DFT results

Boltzmann equation in the hybrid HSE06 run on Ta3O7F [Cmm2], temperature: 300 finished: mean lattice thermal conductivity at 300 K by the Boltzmann equation in HSE06 = 10.49 W/(m K), lattice thermal conductivity in its worst direction at 300 K by the Boltzmann equation in HSE06 = 7.40 W/(m K), ratio of the best direction's lattice thermal conductivity to the worst's at 300 K by the Boltzmann equation in HSE06 = 2.25, mean width of the phonons, as a share of their frequency, at 300 K by the Boltzmann equation in HSE06 = 2.71 %, share of the lattice thermal conductivity that is tunnelling between modes at 300 K by the Boltzmann equation in HSE06 = 6.17 %
r²SCAN run on HoCd3Pb [Cmmm], (131) surface finished: surface energy = 0.74 J/m²
the RPA on the rivals' mixture (on r²SCAN's orbitals) run on TbPdSb2 [P4/nmm] finished: energy above the rivals' mixture by the RPA = 47 meV per atom
the Boltzmann equation for a metal (on r²SCAN's electron-phonon coupling, with PBEsol's spin-orbit correction) run on A15 Nb3Te finished: mean free path of electrons at 300 K in r2SCAN, with any correction for spin-orbit coupling = 4.0 nm, phonon-limited resistivity at 300 K in r2SCAN, with any correction for spin-orbit coupling = 35.18 μΩ cm, resistivity at 300 K of a square wire 8 nm wide in r2SCAN, with any correction for spin-orbit coupling = 53.9 μΩ cm, Drude lifetime of the electrons at 300 K = 6.79 fs, ratio of the highest to the lowest resistivity by direction in r2SCAN, with any correction for spin-orbit coupling = 1.00, phonon-limited resistivity at 300 K along the best direction in r2SCAN, with any correction for spin-orbit coupling = 35.18 μΩ cm